FeCo3Ni8 (space group P-31m)
functional: PET-OMat-S (machine-learned potential)
C44: 78.53 GPa
polycrystalline Poisson's ratio ν (Hill average): 0.282
longitudinal sound speed in the polycrystalline material: 5.856 km/s
transverse sound velocity v_t of the polycrystalline aggregate: 3.228 km/s
Debye characteristic temperature from elastic data: 483.8 K

MnSn4Te5 (space group I4)
functional: GGA-PBEsol
formation energy from the elements: -0.20 eV/atom

RbMgRhCl6 (space group P312), (11-20) surface, 12.5 Å film
functional: HISS
ionization potential (IP): 8.45 eV

Cd4HgSeTe4 (space group P1), Cu_Cd (site 4 of 4), on 1 of 12 sublattice sites
functional: GGA-PBEsol
substitution energy E_sub: 1.01 eV